DFT results

Q: What does r²SCAN give for a Ge–O defect pair (Ge(Si)–O(i)) in alpha-quartz SiO2 (P3221) (in the q = -2 charge state)?
A: The Bader charge of O (one atom 0.6 Å from the defect's centre) is -1.48 e, the Bader charge of Si (one atom 1.2 Å from the defect's centre) is 3.24 e, the Bader charge of O (one atom 1.8 Å from the defect's centre) is -1.61 e, the Bader charge of O (one atom 2.3 Å from the defect's centre) is -1.42 e, the Bader charge of O (one atom 2.5 Å from the defect's centre) is -1.62 e and the Bader charge of Si (one atom 2.6 Å from the defect's centre) is 3.24 e.